[hybrid DFT (HSE06)] interstitial hydrogen near the interface of a pseudomorphic Si0.5Ge0.5 layer on Si(001), 6.8 Å into Si from interface 1, 2 Si bonds at q = +1, 1 Si bonds at q = -1 (remark: one site in one model; this method missed its lab check): energy of the +1/-1 transition level relative to the valence-band edge of Si0.5Ge0.5 = 0.26 eV, thermodynamic transition level (+1/-1), energy below the conduction band edge of Si0.5Ge0.5 = 0.47 eV, E(+1/-1) − EV, with EV of Si = 0.77 eV, trap level depth Ec − Et for the +1/-1 transition, relative to Ec of silicon = 0.35 eV
[DD-r2SCAN] sphalerite (zinc monosulfide), H_i, lowest-energy structure taken separately for each charge (remark: not checked against measurements): minimum eigenvalue of the elastic dipole tensor P(q = +1), electron chemical potential at the VBM (positive for a defect that expands the host) = 5.9 eV, elastic dipole tensor, middle principal component, q = +1, EF at VBM, positive if the defect expands the lattice = 5.9 eV, P1 in the +1 charge state for EF = Ev (elastic dipole principal values ordered P1 ≥ P2 ≥ P3, positive for dilatation of the crystal) = 8.9 eV
[DFT (PBEsol)] wurtzite GaN with Ca on 4.17% of the cation sites and Si on 4.17% of the cation sites, stress-free, one quasi-random Ga44Ca2Si2N48 cell (remark: not checked against measurements): open-circuit longitudinal sound velocity along the c axis = 7.87 km s⁻¹
[transition-state theory on optB88-vdW//r2SCAN+rVV10] bare Ru(0001), TiCl4 adsorbed on a full inhibitor layer of bis(dimethylamino)dimethylsilane (bound by SiMe2(NMe2)2 → SiC6H17N2* + ½ H2; 1.9 per nm²), 1.57 nm² cell (remark: not checked against measurements; it binds more strongly between the inhibitors; the adsorbed precursor is ionized, so this holds only at about one per cell; with estimated vibrations): Arrhenius Ea for molecular desorption at 250 °C = 0.89 eV, log10 of the molecular desorption rate constant in s⁻¹ at 150 °C = 5.6, log10 of the molecular desorption rate constant in s⁻¹ at 250 °C = 7.6, log10 of the molecular desorption rate constant in s⁻¹ at 350 °C = 9.0